Calculated properties

Task: estimate the r²SCAN ΔSCF on r²SCAN+rVV10 geometries result for a surface O atom (bonded to 3 Hf, and to Hf of the adsorbate; 1.3 Å below the adsorbate-free surface's top heavy atom) beside reacted HfCl4 (split into Cl3Hf (on Hf and O) and Cl (on Hf)) on OH-terminated m-HfO2(-111) (terminal OH: 2.3 nm⁻², bridging OH: 2.3 nm⁻²) (adsorbed at an areal density of 0.76/nm²) (remark: its lab check passed, but had no case like this; other products may be lower).
Answer: O 1s BE (vs. E_vac of the adsorbate-free surface, one-point calibration to experiment) 535.70 eV, ΔEB(O 1s) relative to the substrate line 0.50 eV, initial-state part of BE(O 1s) − BE(substrate O 1s) 0.49 eV and final-state contribution to the O 1s core-level shift relative to the substrate peak 0.01 eV

Task: estimate the r²SCAN+rVV10//rev-vdW-DF2 result for the reaction CH2C* → CH2* + C* on Ru(10-15) (remark: not checked against measurements).
Answer: reaction energy with each species adsorbed separately 0.16 eV

Q: What does LAK on r²SCAN geometries give for an O atom (bonded to 4 In; 2.77 Å from the defect) at an O vacancy holding one H (charge +1; as H on metal; the missing O was bonded to 2 In and 2 Zn; nearest metals Zn at 1.8 Å, In at 2.1 Å, In at 2.3 Å, Zn at 2.5 Å and In at 3.1 Å) in a-In–Ga–Zn–O with cation ratio In:Ga:Zn = 1:1:2 (remark: such values missed their lab check; a learned potential made the glass)?
A: The ¹⁷O quadrupole coupling C_Q (eQV_zz/h) is 4.32 MHz.

Q: What does B2GP-PLYP-D3(BJ)//ωB97X-D3(BJ) give for the gas-phase bond fission of TiCl2Br2 yielding TiCl2Br + Br (remark: not checked against measurements)?
A: The bond dissociation energy at 0 K is 3.46 eV.

Task: estimate the r²SCAN+rVV10 result for SiMeCl3 adsorbed on Si(100)-(2×1), with one H on each dimer atom (associative (non-dissociative) adsorption at 0.85 nm⁻²).
Answer: q_ads (Bader, net) -0.01 e and shift in the local vacuum level above the surface upon adsorption -0.31 eV

Task: estimate the ωB97X-D3(BJ) result for gaseous Si(CF3)Cl3 (name: trichloro(trifluoromethyl)silane).
Answer: zero-point energy 0.552 eV, smallest harmonic wavenumber 43 cm⁻¹ and harmonic wavenumber of the highest-frequency mode 1246 cm⁻¹

Q: What does r²SCAN ΔSCF on r²SCAN+rVV10 geometries give for a Cl atom (in ClMoO2; bonded to Mo; accepting an H bond from O) of the adsorbed product of the step O-H* + MoO2Cl2 → O-MoO2Cl* + HCl on GaN(0001) with 0.75 ML OH and 0.25 ML H2O together capping every top Ga atom (adsorbed at an areal density of 0.95/nm²) (remark: not checked against measurements; the slab has an unscreened polarization field; the surface is metastable, as it has a lower form; the product may have lower forms)?
A: The Cl 2p3/2 binding energy shift relative to Cl bonded to Mo in gas-phase MoO2Cl2 is -3.52 eV, the Cl 2p3/2 CLS in the initial-state approximation, relative to Cl bonded to Mo in isolated MoO2Cl2 molecules is -2.32 eV and the final-state contribution to the Cl 2p3/2 core-level shift relative to Cl bonded to Mo in gas-phase MoO2Cl2 is -1.20 eV.

Q: What does transition-state theory on HSE06-D3(BJ)//r²SCAN+rVV10 with a CCSD(T) cluster correction give for the reaction O-H* + SiH2I2 → O-SiHI2* + H2 (first ligand exchange) on SiO2(101) (α-cristobalite, 4.9 single silanols/nm²) (in-plane supercell area of 1.63 nm²) (remark: r2SCAN+rVV10 missed its lab check on barriers)?
A: The common logarithm of the reaction rate in s⁻¹ per open site under 1 Torr of reactant gas at 100 °C is -13.3, the common logarithm of the reaction rate in s⁻¹ per open site under 1 Torr of reactant gas at 200 °C is -10.5, the common logarithm of the reaction rate in s⁻¹ per open site under 1 Torr of reactant gas at 300 °C is -8.7, the common logarithm of the reaction rate in s⁻¹ per open site under 1 Torr of reactant gas at 400 °C is -7.4, the log10 of the rate constant (s⁻¹) for reaction from the adsorbed state at 100 °C is -10.1 and the log10 of the rate constant (s⁻¹) for reaction from the adsorbed state at 200 °C is -5.5.